{"formula": "delafossite CuInO2", "sg": "R-3m", "case": "(10-10) surface, 5.7 Å film", "xc": "GGA-PBEsol", "surface formation energy [J/m2]": 1.34}